Q: What does PBE0-D3(BJ) on r2SCAN+rVV10 geometries give for the reaction Si-O + H2 → Si-H + H-O of one molecule with one Si-O bond in organosilicate glass (SiCOH) with CH3/Si = 2/3 (Si27C18O45H54 model) (one site picked for a low-lying TS, d(Si–O) = 1.63 Å, ∠Si–O–Si = 134°, attacked Si bound to 3 O + 1 C, leaving O to 2 Si) (remark: not checked against measurements; the glass is a bond-switching model)?
A: The insertion energy of the intact molecule from the gas phase to a site beside the bond in the empty glass is 0.03 eV.

Task: estimate the rev-vdW-DF2 on r2SCAN+rVV10 geometries result for the reaction Si-CH3 + CH3OH → Si-OCH3 + CH4 of one molecule with one Si-CH3 bond in hydrogenated amorphous silicon carbonitride (SiCN:H) with 39% H (modelled as Si36N22C28H54) (at one 1.86 Å bond picked as typical, with the attacked Si bonded to 3 N and 1 C, and the leaving C to 3 H and 1 Si at angles of 109°, 112° and 113° to the bond) (remark: not checked against measurements; the glass is a bond-switching model).
Answer: insertion energy of the intact molecule from the gas phase to a site beside the bond in the empty glass -0.57 eV

Q: What does r2SCAN+rVV10 give for the reaction Si-CH3 + HCl → Si-Cl + CH4 of one molecule with one Si-CH3 bond in a-SiC:H with 42 at.% H (modeled as Si40C44H60) (at one 1.87 Å bond picked for a low transition state, with the attacked Si bonded to 1 H and 3 C, and the leaving C to 3 H and 1 Si at angles of 107°, 112° and 114° to the bond) (remark: not checked against measurements; the glass is a bond-switching model)?
A: The insertion energy of the intact molecule from the gas phase to a site beside the bond in the empty glass is -0.06 eV.

Q: What does r2SCAN on r2SCAN+rVV10 geometries give for the reaction Si-N + H2 → Si-H + H-N of one molecule with one Si-N bond in glassy Si2N2O (one scissile bond of 1.77 Å selected for a low-lying transition state, with 4 N around the target Si and 3 Si around the leaving N, whose other bonds are at 120° and 132° to it) (remark: not checked against measurements; a learned potential made the glass)?
A: The insertion energy of the intact molecule from the gas phase to a site beside the bond in the empty glass is 0.65 eV.

Q: What does PBE0-D3(BJ) on r2SCAN+rVV10 geometries give for the reaction Si-O + HF → Si-F + H-O of one molecule with one Si-O bond in amorphous SiOCN with 11 at.% H (Si40O40N18C10H14 model) (for cleavage of one 1.63 Å bond selected for a low transition-state energy, where the attacked Si has 4 O neighbors and the departing O has 2 Si neighbors, with an Si–O–Si angle of 144°) (remark: not checked against measurements; the glass is a bond-switching model)?
A: The insertion energy of the intact molecule from the gas phase to a site beside the bond in the empty glass is -0.51 eV.

Q: What does r2SCAN+rVV10 give for the reaction B-O + H2O → B-OH + H-O of one molecule with one B-O bond in borophosphosilicate glass with three B and two P to 14 Si (modelled as Si28B6P4O75) (at one 1.36 Å bond picked for a low product, with the attacked B bonded to 3 O, and the leaving O to 1 B and 1 Si at an angle of 149° to the bond) (remark: not checked against measurements; the glass is a bond-switching model)?
A: The insertion energy of the intact molecule from the gas phase to a site beside the bond in the empty glass is -0.62 eV.